{"compound": "GdFeC2", "space_group": "Amm2", "method": "DFT (r2SCAN)", "remark": "the magnetic order is undecided", "magnetisation [T]": 0.00, "size of the spin polarisation at Fermi level [%]": 0.0, "lead of parallel spins over the best other order [meV per magnetic atom]": -41}
{"compound": "KSbBF7", "space_group": "#143", "method": "DFT-PBE", "net moment [μB/atom]": 0.0}
{"compound": "BeLiSi3N5", "space_group": "#4", "method": "DFT-PBE", "net moment [μB/atom]": 0.0}
{"compound": "TiSm2N3", "space_group": "#164", "method": "DFT-PBE", "shear modulus [GPa]": 110, "Young's modulus [GPa]": 273}
{"compound": "CrCu3F12", "space_group": "#167", "method": "r2SCAN+U", "net moment [μB/atom]": 0.4}
{"compound": "betaII-FeLi2SiO4", "method": "DFT (r2SCAN)", "net moment [μB/atom]": 0.0}
{"compound": "ZnAl4TcS8", "space_group": "Cm", "method": "r2SCAN+rVV10", "density [g/cm³]": 3.56, "energy above competing phases [meV/atom]": 41, "cohesive energy [eV/atom]": 4.52}
{"compound": "TlGd2", "space_group": "#194", "method": "DFT (r2SCAN)", "density [g/cm³]": 9.89, "energy above competing phases [meV/atom]": -25, "cohesive energy [eV/atom]": 3.77, "states at Fermi level [per eV per atom]": 0.80}
{"compound": "MnF4", "space_group": "#2", "method": "r2SCAN+U", "density [g/cm³]": 3.73, "energy above competing phases [meV/atom]": 50}
{"compound": "Au2NaKS4", "space_group": "#12", "method": "hybrid DFT (HSE06)", "calculated band gap [eV]": 1.4}
{"compound": "PtBa3C2", "space_group": "#148", "method": "hybrid DFT (HSE06)", "largest atomic moment [μB]": 0.02, "magnetisation [T]": 0.01}
{"compound": "B2C", "space_group": "#127", "method": "hybrid DFT (HSE06)", "calculated least direct gap [eV]": 3.05, "density [g/cm³]": 1.85, "energy above competing phases [meV/atom]": 172}